PBEsol on HSE06 geometries run on monoclinic hafnium dioxide (P2_1/c), Si_Hf–H_i complex, charge 0, spin 1/2, about C1 symmetry, nucleus: O with 1 Si at 1.67 Å and 2 Hf at 2.13 to 2.18 Å, 1.67 Å from the atom with the most spin (remark: this charge is never the stable one) finished: ¹⁷O hyperfine coupling (A_xx + A_yy + A_zz)/3 = -51.3 MHz, ¹⁷O dipolar hyperfine coupling T (A∥ = a_iso + 2T) = -12.7 MHz, C_Q(¹⁷O) = -2.74 MHz, integrated spin magnetization in the atom's Voronoi volume = 0.077 electrons
DD-PBE0 on HSE06 geometries run on monoclinic zirconium oxide (P2_1/c), Fe_Zr defect, charge +1, spin 5/2, about C1 symmetry, nucleus: O with 1 Fe at 1.97 Å and 3 Zr at 2.21 to 2.36 Å, 1.97 Å from the atom with the most spin finished: ¹⁷O hyperfine coupling (A_xx + A_yy + A_zz)/3 = -2.88 MHz, ¹⁷O dipolar hyperfine coupling T (A∥ = a_iso + 2T) = 1.41 MHz, C_Q(¹⁷O) = -3.99 MHz, integrated spin magnetization in the atom's Voronoi volume = 0.009 electrons
r2SCAN on HSE06 geometries run on α-quartz silicon(IV) oxide (P3_221), Sc_Si defect, charge 0, spin 1/2, about C1 symmetry, nucleus: O with 1 Si at 1.67 Å and 1 Sc at 2.11 Å, with the most spin (remark: HSE06, which gave the structure, may spread the hole too far; in a test radical the isotropic part was over 25% off the all-electron value) finished: ¹⁷O hyperfine coupling (A_xx + A_yy + A_zz)/3 = -77.3 MHz, ¹⁷O dipolar hyperfine coupling T (A∥ = a_iso + 2T) = -103 MHz
DD-PBE0 on HSE06 geometries run on alpha-aluminium oxide (R-3c), H_i–H_i complex, charge +1, spin 1/2, about C1 symmetry, nucleus: O with 4 Al at 1.87 to 2.01 Å and 1 H at 1.94 Å, 1.94 Å from the atom with the most spin (remark: this charge is never the stable one) finished: ¹⁷O hyperfine coupling (A_xx + A_yy + A_zz)/3 = -34.3 MHz, ¹⁷O dipolar hyperfine coupling T (A∥ = a_iso + 2T) = -10.1 MHz, C_Q(¹⁷O) = 2.19 MHz, integrated spin magnetization in the atom's Voronoi volume = 0.054 electrons
PBEsol on HSE06 geometries run on HfZrO4 (hafnium zirconate) (Pc), La_Zr defect, polar orthorhombic phase, Hf and Zr in alternate (001) planes, charge +2, spin 3/2, about C1 symmetry, nucleus: O with 1 Hf at 2.09 Å, 1 O at 2.09 Å, 1 Zr at 2.14 Å and 1 La at 2.32 Å, 5.2 Å from the atom with the most spin (remark: a lower, rearranged state exists; the ground state is unsure; the defect's images may have set the spin's place) finished: ¹⁷O hyperfine coupling (A_xx + A_yy + A_zz)/3 = -12.5 MHz, ¹⁷O dipolar hyperfine coupling T (A∥ = a_iso + 2T) = -23.2 MHz, C_Q(¹⁷O) = -6.72 MHz, integrated spin magnetization in the atom's Voronoi volume = 0.442 electrons
r2SCAN on HSE06 geometries run on β-Ga2O3 (C2/m), Cr on Ga's site, charge 0, spin 3/2, on the Ga site with 6 O at a mean 2.00 Å, about Cs symmetry, nucleus: O with 2 Ga at 1.83 Å and 1 Cr at 1.96 Å, 1.96 Å from the atom with the most spin (remark: in a test radical the isotropic part was over 25% off the all-electron value) finished: ¹⁷O hyperfine coupling (A_xx + A_yy + A_zz)/3 = 1.07 MHz, ¹⁷O dipolar hyperfine coupling T (A∥ = a_iso + 2T) = -1.22 MHz
r2SCAN on HSE06 geometries run on bixbyite indium sesquioxide (Ia-3), Fe_In defect, charge 0, spin 5/2, on the In site with 6 O at a mean 2.19 Å, about C2 symmetry, nucleus: O with 1 Fe at 2.02 Å and 3 In at 2.21 to 2.24 Å, 2.02 Å from the atom with the most spin, mean of 2 alike (remark: in a test radical the isotropic part was over 25% off the all-electron value) finished: ¹⁷O hyperfine coupling (A_xx + A_yy + A_zz)/3 = -13.5 MHz, ¹⁷O dipolar hyperfine coupling T (A∥ = a_iso + 2T) = -2.58 MHz
r2SCAN on HSE06 geometries run on InGaZnO4 (indium gallium zinc oxide) (P2/m), Ga_i defect, Ga and Zn ordered in rows, charge +2, spin 1/2, about Cs symmetry, nucleus: O with 1 Zn at 2.04 Å and 3 In at 2.10 to 2.16 Å, 2.1 Å from the atom with the most spin, mean of 2 alike (remark: this charge is never the stable one; in a test radical the isotropic part was over 25% off the all-electron value) finished: ¹⁷O hyperfine coupling (A_xx + A_yy + A_zz)/3 = -70.1 MHz, ¹⁷O dipolar hyperfine coupling T (A∥ = a_iso + 2T) = -11.5 MHz
DD-PBE0 on HSE06 geometries run on sinoite (disilicon dinitride oxide), C_N–V_O complex, charge 0, spin 1/2, about C1 symmetry, nucleus: O with 2 Si at 1.63 Å, 2.89 Å from the atom with the most spin finished: ¹⁷O hyperfine coupling (A_xx + A_yy + A_zz)/3 = -6.14 MHz, ¹⁷O dipolar hyperfine coupling T (A∥ = a_iso + 2T) = -2.48 MHz, C_Q(¹⁷O) = -5.54 MHz, integrated spin magnetization in the atom's Voronoi volume = 0.015 electrons
PBEsol on HSE06 geometries run on rutile titanium(IV) oxide (P4_2/mnm), W_Ti defect, charge +1, spin 1/2, about D2h symmetry, nucleus: O with 2 Ti at 1.96 to 2.00 Å and 1 W at 1.98 Å, 1.98 Å from the atom with the most spin, mean of 4 alike finished: ¹⁷O hyperfine coupling (A_xx + A_yy + A_zz)/3 = 2.92 MHz, ¹⁷O dipolar hyperfine coupling T (A∥ = a_iso + 2T) = -4.34 MHz, integrated spin magnetization in the atom's Voronoi volume = 0.034 electrons